crystal  system  method  remark  nuclear quadrupole coupling constant C_Q of ¹⁷O [MHz]  EFG tensor asymmetry
reduced-density amorphous InGaZnO4 (ρ = 4.75 g cm⁻³)  O atom (bonded to 2 In and 1 Ga at 1.84 to 2.14 Å), defect-free, quenched sample 2  r²SCAN  such values missed their lab check; a learned potential made the glass  4.25  0.56